Formula	Space group	System	Functional	Result
orthorhombic HfZrN	Pmn21	-	PET-OMAD-S (machine-learned potential)	formation energy -1.41 eV per atom
Pb4S2SeTe	R3m	As substituting for Se, 1 in 4	r2SCAN meta-GGA	calculated widest gap near the Fermi level 0.496 eV; calculated gap between filled and empty levels 0.000 eV